Computed values

Within PBEsol, the (010) face of Hg3S2Se (Cm, monoclinic) (6.3 Å film) is found to have a VBM depth below vacuum of 5.4 eV.

SeS5 (P1, triclinic) was studied in PBE0@PBE, where its theoretical bandgap energy equals 3.1 eV.

CaBi2 (Cmcm, orthorhombic) was studied in LDA, where its D(E) averaged from about 0.2 eV below to about 0.2 eV above E_F equals 0.383 states/eV per atom.

Within LDA, Zn substituting for Mg in MgMnO3 (R-3) (1 in 8) is found to have a net spin magnetization integrated over the cell of 0.001 μB and a max. atomic spin moment m_s of 2.573 μB.

The (110) surface of MoGeSi (I4mm) (11.5 Å film) was studied in PBE, where its D(E) averaged from about 0.2 eV below to about 0.2 eV above E_F equals 0.536 states/eV per atom.

Within PBEsol, Co substituting for Li in CsLiMoO4 (F-43m) (1 in 4) is found to have a net spin magnetization integrated over the cell of 2 μB and a max. atomic spin moment m_s of 1.824 μB.

A Fe-for-Si substitution (site 4 of 4) in TiSiC2 (P3m1, trigonal) (1 in 12) was studied in PBE (remark: doubtful: the moment doesn't fit the electron count, so bands are partly filled on this k-mesh), where its theoretical E_gap (HOMO-LUMO) equals 0.000 eV.

The (100) face of Co2NiSi6 (Immm, orthorhombic) (7.6 Å film) was studied in PBE, where its D(E) averaged from about 0.2 eV below to about 0.2 eV above E_F equals 0.542 states/eV per atom.

Within HSE06, the (11-20) face of PbSnSSe (R3m, rhombohedral) (4.3 Å film) is found to have a theoretical smallest valence-to-conduction band gap at the same k-point of 2.118 eV.

Within PBE+D3(BJ), the (010) face of Al4P3As (Cm, monoclinic) (5.9 Å film) is found to have a conduction band minimum below the vacuum level of 5.0 eV.

The (110) surface of chalcopyrite CuInSe2 (I-42d) (4.1 Å film) was studied in HSE06, where its theoretical smallest valence-to-conduction band gap at the same k-point equals 2.126 eV. Measurements on CuInSe2 (chalcopyrite, I-42d) find a band gap of 1.05 eV (p-type).

A neutral Al-on-Pt antisite in LiPtAl2 (Fm-3m) (32-atom cell, from the pure elements) was studied in PET-MAD-S 1.6 (machine-learned potential), where its energy of formation equals 3.3 eV.

Sn6MgZnO8 (P1, triclinic) was studied in MACE-MPA-0 (machine-learned potential), where its speed of sound (shear waves, polycrystal) equals 1.610 km/s and its Debye temperature derived from elastic moduli equals 199.9 K.

Within r²SCAN, a neutral Si vacancy defect (site 2 of 2) in SnSi3O8 (Cmmm, orthorhombic) (24-atom cell, from the pure elements) is found to have an energy of formation of 14.3 eV.

The (010) surface of Ge2BiSbTe5 (Cm) (9.1 Å film) was studied in r²SCAN, where its surface energy σ equals 0.2 J m-2.

Within HSE06, the (110) face of tetragonal germanium(IV) sulfide (I-42d, tetragonal) (7.9 Å film) is found to have a theoretical smallest valence-to-conduction band gap at the same k-point of 3.027 eV.